DFT results

GGA-PBEsol gives BaSrO$_{4}$ (barium strontium oxide) (Cmmm) ((100) in-plane biaxial strain of -0.5%) a calculated bandgap of 2.4 eV.